ωB97M-V//r2SCAN+rVV10 gives the reaction Ga(CH3)3(g) → Ga(CH3)2* + CH3* (dissociative adsorption) at two neighbouring rebonded atoms at a step's foot (bare Si and bare Si) on otherwise hydrogen-terminated Si(001) 2x1 surface with rebonded SB-type steps (4.73 nm² cell) (remark: not checked against measurements) a reaction energy relative to the separated reactants of -3.35 eV.
optB88-vdW//r2SCAN+rVV10 gives the reaction HfCl4 → HfCl3* + Cl* at a full inhibitor layer of aniline (bound by aniline + OH* → C6H6N* + H2O; 3.8 per nm²) on native-oxide model for ruthenium consisting of a disordered RuO₂ layer on Ru(0001) with 3.8 OH per square nanometre (1.57 nm² cell) (remark: not checked against measurements; its electronic state is in doubt; one patch of a glass that a learned potential made; other bonds change too) a final-state energy with products adsorbed, relative to reactants at infinite separation of -0.65 eV.
RPBE//r2SCAN+rVV10 predicts that the reaction O-ZnEt* + O3 → O-Zn(OOOEt)* (oxidant's insertion; following O-H* + ZnEt2 → O-ZnEt* + C2H6; the grafted Zn is bonded to one O and one OH of the surface) on hydroxylated wurtzite ZnO(0001) with 5.6×10¹⁴ cm⁻² bridging OH groups (1.08 nm² cell) (remark: not checked against measurements; the polar slab has an unscreened field) has a reaction energy relative to the separated reactants of -2.25 eV.
optB88-vdW//rev-vdW-DF2 predicts that *Ta(NH₂)Cl₅ → *Ta(HCl)(NH)Cl₄ on ε-TaN(10-11) (N-terminated) (remark: this method puts whole depositions too far uphill) has a reaction energy relative to isolated adsorbed species, without coadsorbate interactions of 0.53 eV.
optB88-vdW//rev-vdW-DF2 predicts that splitting of Al(CH₃)I* into co-products AlI* and CH₃* on the (111) face of copper (remark: this method puts whole depositions too far uphill; a bond is so stretched that an adsorbate may be little more than its pieces) has a reaction energy relative to isolated adsorbed species, without coadsorbate interactions of 0.93 eV.
r2SCAN+rVV10//rev-vdW-DF2 gives the reaction CH2CCHCCH2* → CH2CCHCCH* + H* on Ni/Si-terminated NiSi(111) (remark: not checked against measurements) a reaction energy relative to isolated adsorbed species, without coadsorbate interactions of -0.23 eV.
RPBE//rev-vdW-DF2 predicts that the reaction TiCl* + H* → Ti* + HCl* on Al-terminated γ-TiAl(110) (remark: this method puts whole depositions too far uphill) has a reaction energy relative to isolated adsorbed species, without coadsorbate interactions of 2.42 eV.
HSE06-D3(BJ)//r2SCAN+rVV10 with a CCSD(T) cluster correction gives the etch step (*N)3Si(NH2) + HF(g) → (*N)3SiF + NH3(g) (HF replacing NH2) on a-Si₃N₄ with 4.3 NH₂/nm² and 4.3 NH/nm² (at the Si that starts bonded to N at 1.72, N at 1.75, N at 1.77 and N at 1.77 Å, whose 1.72 Å bond breaks, 1.16 nm² cell) (remark: not checked against measurements; its edge-sharing tetrahedra may be unusually reactive; one patch of a glass that a learned potential made; one site of one small amorphous model; the surface is metastable, as it has a lower form) a ΣE(isolated products) − ΣE(isolated reactants) of -0.99 eV, a reaction energy from separated reactants to adsorbed products of -1.38 eV and an energy required to desorb the volatile reaction product of 0.38 eV.